Calculated properties

With r²SCAN+rVV10, we obtain for Cu2Ni3S4 (P-1) a density of 5.19 g/cc, an energy relative to competing phases of 23 meV atom⁻¹, a crystal binding energy relative to isolated atoms of 4.31 eV per atom and a N(EF) of 0.49 per eV per atom. Calculations on Mg3Ga2N4 (C2/m) with r²SCAN yield a magnetic moment of 0.0 μ_B/atom. Calculations on Mn3O2Te (Ibam) with r²SCAN yield a cell volume per atom of 17 Å3/atom. With r²SCAN, we obtain for the (113) Co8Ni3Pt5 surface (P4/mmm) a surface formation energy of 2.0 J m-2. Calculations on the (11-20) YCuTe2 surface (P3m1) with r²SCAN yield a surface formation energy of 0.5 J m-2. With r²SCAN, we obtain for NaLuGe (Pnma) a magnetic moment of 0.0 μ_B/atom. With r²SCAN+U, we obtain for BaU2O6 (Pnma) a maximum magnetic moment on an individual atom of 0.91 Bohr magnetons, a μ_0M_s of 0.00 T and an energy advantage of parallel spin alignment over the best alternative arrangement of -7 meV per magnetic atom. Calculations on CaGeTe2 (Pm) with r²SCAN+rVV10 yield a magnetic moment of 0.0 μ_B/atom.